We ran r²SCAN on BaCuSi₂Zn (space group I4̄m2) and found that its elastic constant (C11) is 127 GPa, its elastic constant (C12) is 45.3 GPa, its elastic constant (C13) is 51.3 GPa, its elastic constant (C33) is 122 GPa, its elastic constant (C44) is 70.0 GPa and its elastic constant (C66) is 48.3 GPa.
When Al₅Au₂Sr (space group Immm) is calculated with r²SCAN, the elastic constant (C44) is 50.3 GPa, the elastic constant (C55) is 47.0 GPa and the elastic constant (C66) is 55.3 GPa.
When Co₄Fe₄Ni₅ (space group I4/m) is calculated with r²SCAN, the elastic constant (C11) is 270 GPa, the elastic constant (C12) is 175 GPa, the elastic constant (C13) is 171 GPa, the elastic constant (C33) is 251 GPa, the elastic constant (C44) is 138 GPa and the elastic constant (C66) is 114 GPa.
When Al₈Cr₄Pr (space group I4/mmm) is calculated with r²SCAN, the elastic constant (C11) is 226 GPa, the elastic constant (C12) is 28.6 GPa, the elastic constant (C13) is 41.2 GPa, the elastic constant (C33) is 182 GPa, the elastic constant (C44) is 87.2 GPa and the elastic constant (C66) is 70.7 GPa.